Simulation summary

## LiN (Pnma)
r²SCAN results
volumetric mass density: 2.06 g/cc
decomposition energy (negative if stable): 26 meV/atom
atomisation energy per atom: 3.54 eV/atom
total density of states (TDOS) at E_F: 0.23 per eV per atom

## GaAlO3 (Pna21)
r²SCAN results
volumetric mass density: 5.05 g/cc
decomposition energy (negative if stable): 11 meV/atom
atomisation energy per atom: 5.68 eV/atom

## TaRe5Te8 (P1)
r2SCAN+rVV10 results
volumetric mass density: 9.99 g/cc
atomisation energy per atom: 4.98 eV/atom

## Ru2IrZnSi2 (P-3m1)
r²SCAN results
volumetric mass density: 11.25 g/cc
decomposition energy (negative if stable): -5 meV/atom
atomisation energy per atom: 5.64 eV/atom
total density of states (TDOS) at E_F: 0.19 per eV per atom

## CaCl2O2 (P-3m1)
r2SCAN+rVV10 results
volumetric mass density: 2.50 g/cc
decomposition energy (negative if stable): 271 meV/atom
atomisation energy per atom: 3.55 eV/atom
expt.: CaCl2O2 (phase not stated): density 2.35 g/cm³ (298 K)

## cuspidine-type Nd4Ga2O9
HSE results
volumetric mass density: 6.12 g/cc
decomposition energy (negative if stable): 2 meV/atom

## NdYIn2O6 (P31m)
r2SCAN+rVV10 results
volumetric mass density: 6.43 g/cc
decomposition energy (negative if stable): 16 meV/atom

## TiRhPt6BeSi (Imm2)
r²SCAN results
volumetric mass density: 15.48 g/cc
decomposition energy (negative if stable): 24 meV/atom
atomisation energy per atom: 6.03 eV/atom
total density of states (TDOS) at E_F: 0.35 per eV per atom